## VFe4AlSi2 (R-3m)
r2SCAN+rVV10 results
calculated energy band gap: 0.68 eV

## ordered In0.25Ga0.75As0.5Sb0.5 (R3m), in the InAl3As2Sb2 lattice
GGA-PBEsol results
electronic DOS in a window of about ±0.2 eV centered on the Fermi energy: 0.035 states/eV per atom

## ZnPdMgSr (R3m)
GGA-PBEsol results
elastic stiffness coefficient c13: 18.24 GPa
elastic stiffness coefficient c33: 57.47 GPa
elastic stiffness coefficient c44: 13.94 GPa
direction-averaged Drude plasma frequency: 5.359 eV
intraband plasma frequency ωp (E ∥ ab): 5.971 eV
free-carrier plasma energy in the c direction: 3.853 eV

## VZrS3Se (P3m1), in the ZrSnS3Se lattice
rVV10 results
lowest zone-center optical phonon frequency (negative if imaginary): -134.5 cm-1

## NiMg2 (I4/mcm)
GGA-PBEsol results
remark: doubtful
electronic DOS in a window of about ±0.2 eV centered on the Fermi energy: 0.333 states/eV per atom

## ordered Sn0.25Si0.75O2 (P2/m)
HSE06+BSE results
refractive index n at 589 nm with electron-hole interaction: 1.847

## GaInS2Se (Cm), under biaxial strain of +1.5% in the (001) plane
r2SCAN+SOC results
strain energy: 2.218 meV atom⁻¹
mean biaxial stress (tension positive): 0.921 GPa

## L12 Al3Ti
LDA results
electronic DOS in a window of about ±0.2 eV centered on the Fermi energy: 0.605 states/eV per atom
average band velocity magnitude at EF: 5.023 10⁵ m/s

## In2MnZnF6 (Fm-3m)
OFR2 results
max. atomic spin moment ms: 4.557 μB

## ordered Mg0.2Zn0.8O (I-4m2)
r²SCAN results
static k value: 8.2

## SbInF6 (R-3)
GGA-PBEsol results
remark: doubtful
hole conductivity effective mass (directional harmonic mean): 1.303 m_e

## SnNbTiC (P-3m1)
GGA-PBEsol results
heat of formation: -0.68 eV per atom

## ordered Ga2Se0.5Te2.5 (R-3m), in the Sb4SeTe5 lattice
optB88-vdW results
calculated energy band gap: 0.00 eV

## LiNbO3-type ZnGeO3 (R3c)
r2SCANh results
calculated minimum direct energy gap: 3.474 eV

## ordered Ga0.75Al0.25As0.25Sb0.75 (P3m1), uniaxially strained by -3% along [11-20]
r²SCAN results
calculated energy band gap: 0.00 eV

## W2Al (I4/mmm)
r²SCAN results
remark: without LO-TO splitting
ω_max(Γ): 349 cm-1